Calculated properties

Calculations on N3 Y2 Zr1 (space group P-3m1, no. 164) with DFT (PBEsol) yield a lowest optical phonon at the zone centre (negative if imaginary) of 134.2 cm⁻¹.
Calculations on La1 Pt4 Zn1 (space group P-6m2, no. 187) with HSE06 hybrid DFT (remark: doubtful: it includes the strain energy of another functional's geometry) yield an energy of formation of -0.91 eV per atom.
Calculations on Y2CN2O2 (space group P-3m1) (+1.5% biaxial strain in the (0001) plane) with r2SCAN meta-GGA yield a lattice constant a of 3.762 Å, a lattice constant c of 8.101 Å, a density of 4.178 g/cm³, a mean distance to the nearest neighbour of 1.813 Å, a shortest distance from C to its first shell of neighbours of 1.230 Å and a longest distance from C to its first shell of neighbours of 1.230 Å.
With HSE06 hybrid DFT, we obtain for Sn3TeSe5 (space group R3) (+1.5% biaxial strain in the (0001) plane) a computed band gap of 0.83 eV.
Calculations on Al1 C2 V1 (space group P3m1, no. 156) with PET-OMat-S (machine-learned potential) yield a shear modulus (Hill average) of 70.66 GPa, a Young's modulus (Hill average) of 184.1 GPa, an elastic constant C11 of 290.4 GPa, an elastic constant C12 of 189.9 GPa, an elastic constant C13 of 72.83 GPa and an elastic constant C33 of 210.6 GPa.
With rev-vdW-DF2, we obtain for Na1 S1 Tl1 (space group P4/nmm, no. 129) a mean electron mass of 0.26 electron masses.
With DFT-LDA, we obtain for aluminum monoxycarbide (space group R-3m, no. 166) an energy of formation of -1.41 eV per atom.
Calculations on L12 TiPd3 (ε_biax = +2% in the (001) plane, all other strains zero) with SevenNet-l3i5 (machine-learned potential) yield a lowest optical phonon at the zone centre (negative if imaginary) of -54.93 cm⁻¹.
With DFT (PBEsol), we obtain for TaMoAu2 (space group Cmmm) a density of states within about 0.2 eV of the Fermi level of 0.885 states/eV per atom, a mean Fermi velocity of 4.161 10⁵ m/s, a shear modulus (Hill average) of 79.09 GPa, a Young's modulus (Hill average) of 212.7 GPa, a Drude plasma energy (mean over directions) of 5.966 eV and a resistivity times mean free path, ρλ (mean over directions) of 7.528 10⁻¹⁶ Ω m².
Calculations on Ti2Co (space group I4/mcm) with r2SCAN meta-GGA yield a density of states within about 0.2 eV of the Fermi level of 1.128 states/eV per atom.
Calculations on Ba2 Bi1 La1 O6 (space group C2/m, no. 12) (uniaxial strain ε = -3% along [010]) with HSE06 hybrid DFT yield a volume of 16.6 Å³ per atom.
With r2SCAN meta-GGA, we obtain for Co1 Cu1 (space group Amm2, no. 38) an energy of formation of 0.15 eV per atom.
With HSE06 hybrid DFT, we obtain for Ba1 Mn1 P1 (space group P4/nmm, no. 129) (remark: doubtful: it relaxed to a cell whose proportions differ from the given one's by over 8%) an elastic constant C13 of 9.72 GPa, an elastic constant C33 of 28.29 GPa, an elastic constant C44 of 6.69 GPa, a largest spin moment on one atom of 4.315 μB and a Poisson's ratio (Hill average) of 0.241.
Calculations on TiRhSi (space group P63/mmc) with PET-OMAD-S (machine-learned potential) yield an energy of formation of -0.92 eV per atom.
With DFT-LDA, we obtain for Ag1 F6 K1 Pt1 (space group P312, no. 149) (remark: doubtful: it relaxed to a cell whose proportions differ from the given one's by over 8%) a mean electron mass of 4.04 electron masses.
With r2SCAN+D3(BJ), we obtain for Cu1 Mg1 O2 (space group Cmme, no. 67) (uniaxial strain ε = -3% along [010]) a density of states within about 0.2 eV of the Fermi level of 0.247 states/eV per atom, an energy relative to the unstrained cell of 7.265 meV/atom and a uniaxial stress, positive in tension of -8.699 GPa.
Calculations on Ba1 Pb3 Se6 Sr2 (space group C2/m, no. 12) with r2SCAN meta-GGA yield a volume of 31.3 Å³ per atom.
With r2SCAN meta-GGA, we obtain for TiNiCuAl (space group F-43m) an energy of formation of -0.51 eV per atom.
Calculations on Cd1 Ga1 Ir1 Rh1 (space group F-43m, no. 216) with OFR2 yield an energy of formation of -0.20 eV per atom.
With LAK, we obtain for dhcp Pd (space group P63/mmc) (+0.8% uniaxial strain along [11-20]) a density of states within about 0.2 eV of the Fermi level of 2.299 states/eV per atom, a mean Fermi velocity of 2.136 10⁵ m/s, an energy relative to the unstrained cell of 0.219 meV/atom and a uniaxial stress, positive in tension of 0.316 GPa.
Calculations on Ag2 Ba1 Ge1 S2 Te2 (space group C2, no. 5) with HSE06 hybrid DFT yield a volume of 28.8 Å³ per atom.
Calculations on Au1 Mg2 Ni1 (space group Fm-3m, no. 225) with DFT (PBEsol) yield an energy of formation of -0.35 eV per atom.
With r2SCAN meta-GGA, we obtain for Al2 Au3 Ca1 (space group P6/mmm, no. 191) (remark: doubtful) a density of states within about 0.4 eV of the Fermi level of 0.388 states/eV per atom.
With HSE06 hybrid DFT, we obtain for ordered Sn0.5Ge0.5Se2 (space group C2, no. 5) a lattice constant a of 6.132 Å, a lattice constant c of 9.901 Å, a density of 4.525 g/cm³, a mean distance to the nearest neighbour of 2.394 Å, a shortest distance from Ge to its first shell of neighbours of 2.362 Å and a longest distance from Ge to its first shell of neighbours of 2.363 Å.
With MACE-MPA-0+D3(BJ) (machine-learned potential), we obtain for thortveitite-type Sc2Ge2O7 (space group C2/m) (-0.75% biaxial strain in the (100) plane) (remark: without LO-TO splitting) a top optical phonon of 948 cm⁻¹.
Calculations on B2 Se1 Te1 Zr4 (space group P-6m2, no. 187) (lattice parameters set to Zr4C2TeSe values) with HSE06 hybrid DFT yield a computed band gap of 0.00 eV.
With DFT-LDA, we obtain for LaScNi2Sn2 (space group P-3m1) (at 3 GPa) a lowest optical phonon at the zone centre (negative if imaginary) of 93.02 cm⁻¹.
With DFT (PBEsol), we obtain for Ga1 Li1 Pt1 (space group P6_3/mmc, no. 194) an energy of formation of -0.68 eV per atom.
With HSE06 hybrid DFT, we obtain for C1 Ge3 Si6 (space group Imm2, no. 44) a computed band gap of 0.48 eV.
With GW (G0W0@r2SCAN), we obtain for silicon monotelluride (space group Cmc2_1, no. 36) (biaxial ε∥ = -3%, (010) plane) a computed band gap of 1.03 eV. As measured, unstrained SiTe (amorphous) has an optical gap of 1.24 eV (mobility edge to mobility edge transition, pump-probe reflectivity).
With MS1, we obtain for Pb3 S2 Se1 (space group Immm, no. 71) (remark: doubtful) a hole mass (harmonic mean over directions) of 0.131 m_e.
With SevenNet-0 (machine-learned potential), we obtain for Ir1 Pt10 Rh1 (space group I4/mmm, no. 139) (remark: without LO-TO splitting) a top optical phonon of 161 cm⁻¹.